DFT results

At the r²SCAN+rVV10 on rescaled r²SCAN geometries level, P trapped at a vacancy in Mo (space group Im-3m) (P next to 14 Mo) (remark: not checked against measurements) shows a binding energy of interstitial P to the vacancy (positive if they attract, without zero-point energy) of 7.19 eV and a binding energy of interstitial P to the vacancy (positive if they attract, with zero-point energy from r2SCAN) of 7.24 eV.
According to RPBE on rescaled r²SCAN geometries, P bound to the Si vacancy in titanium disilicide (space group Fddd, No. 70) (P adjacent to 5 Ti and 9 Si) (remark: not checked against measurements; a lower, broken-up form of the interstitial isn't counted) has a binding energy of interstitial P to the vacancy (positive if they attract, without zero-point energy) of 5.03 eV and a binding energy of interstitial P to the vacancy (positive if they attract, with zero-point energy from r2SCAN) of 5.03 eV.
At the RPBE on rescaled r²SCAN geometries level, P bound to the Al vacancy in nickel monoaluminide (space group Pm-3m, No. 221) (P adjacent to 8 Ni and 6 Al) (remark: not checked against measurements; the lone vacancy reconstructs, with one Ni atom moved from its own site to a site of Al) shows a binding energy of interstitial P to the vacancy (positive if they attract, without zero-point energy) of 4.66 eV and a binding energy of interstitial P to the vacancy (positive if they attract, with zero-point energy from r2SCAN) of 4.69 eV.